{"compound": "Ti4GaAlN2", "space_group": "P-6m2, #187", "system": "neutral vacant aluminum site (VAl), relative to the pure elements, supercell of 32 atoms", "method": "r²SCAN+SOC", "formation energy [eV]": 3.28}
{"compound": "TiSn2PtSe8", "space_group": "P2/m, #10", "system": "neutral vacant selenium site (VSe) (next to 2 Sn and 1 Ti), relative to the pure elements, supercell of 24 atoms", "method": "r²SCAN+rVV10+SOC", "remark": "doubtful: it includes the strain energy of another functional's geometry", "formation energy [eV]": 1.25}
{"compound": "Ba3SrPt3", "space_group": "R-3", "system": "neutral Ba vacancy, 28-atom cell, from the pure elements", "method": "PET-MAD-S 1.6 (machine-learned potential)", "formation energy [eV]": 2.47}
{"compound": "Sn4Ge3Si5", "space_group": "Pm, #6", "system": "neutral interstitial silicon (Si_i), relative to the pure elements, supercell of 24 atoms", "method": "PET-OMAD-S (machine-learned potential)", "formation energy [eV]": 2.26}
{"compound": "Mg5Zn2In", "space_group": "Fmmm, #69", "system": "neutral oxygen in an interstitial position (O_i), relative to the pure elements, supercell of 32 atoms", "method": "DFT-HSE06", "remark": "doubtful: it includes the strain energy of another functional's geometry", "formation energy [eV]": -4.11}
{"compound": "Sr2RuGa3", "space_group": "P63/mmc, #194", "system": "neutral vacant ruthenium site (VRu), relative to the pure elements, supercell of 36 atoms", "method": "DFT-HSE06", "remark": "doubtful: it includes the strain energy of another functional's geometry", "formation energy [eV]": 1.90}
{"compound": "SrPO3F", "space_group": "P21/c, #14", "system": "neutral vacant oxygen site (VO) (site 2 of 3), relative to the pure elements, supercell of 24 atoms", "method": "TM", "remark": "doubtful: it includes the strain energy of another functional's geometry", "formation energy [eV]": 4.33}
{"compound": "TaMo7N8", "space_group": "Cm, #8", "system": "neutral vacant molybdenum site (VMo) (site 1 of 5), relative to the pure elements, supercell of 32 atoms", "method": "DFT-r2SCAN", "remark": "doubtful: it includes the strain energy of another functional's geometry", "formation energy [eV]": 0.75}
{"compound": "W2V2S5Te3", "space_group": "P3m1, #156", "system": "neutral vacant tellurium site (Va_Te) (site 2 of 3), relative to the pure elements, supercell of 36 atoms", "method": "rVV10", "formation energy [eV]": 1.21}
{"compound": "Fr3IrF6", "space_group": "Fm-3m, #225", "system": "neutral vacant francium site (VFr) (12-fold site), relative to the pure elements, supercell of 40 atoms", "method": "r²SCAN-L", "remark": "doubtful: it includes the strain energy of another functional's geometry", "formation energy [eV]": 2.86}
{"compound": "Mo5Ag", "space_group": "C2/m, #12", "system": "neutral vacant molybdenum site (VMo) (site 2 of 3), Ag-rich limit, 36-atom supercell", "method": "BEEF-vdW", "remark": "doubtful: it includes the strain energy of another functional's geometry", "formation energy [eV]": 2.87}
{"compound": "TiNiCu4Al2", "space_group": "Pmmm", "system": "neutral Ni-on-Al antisite (next to 2 Al, 8 Cu and 2 Ti), 32-atom cell, from the pure elements", "method": "SevenNet-0 (machine-learned potential)", "remark": "doubtful: it relaxed to a cell whose proportions differ from the given one's by over 8%", "formation energy [eV]": -0.26}
{"compound": "ScFe2Al4", "space_group": "I4/mmm, #139", "system": "neutral vacant scandium site (VSc), relative to the pure elements, supercell of 28 atoms", "method": "DFT-PBEsol", "formation energy [eV]": 0.59}
{"compound": "NbNi2Al", "space_group": "P63/mmc", "system": "neutral Al vacancy, 32-atom cell, from the pure elements", "method": "MS0", "remark": "doubtful: it includes the strain energy of another functional's geometry", "formation energy [eV]": 3.58}
{"compound": "Zn2SSe", "space_group": "P1", "system": "neutral Se-on-S antisite (site 2 of 3), 36-atom cell, from the pure elements", "method": "DFT-r2SCAN", "formation energy [eV]": 0.27}
{"compound": "HfTa3C2", "space_group": "P63/mmc, #194", "system": "neutral hydrogen in an interstitial position (H_i), relative to the pure elements, supercell of 48 atoms", "method": "DFT-r2SCAN", "formation energy [eV]": -0.85}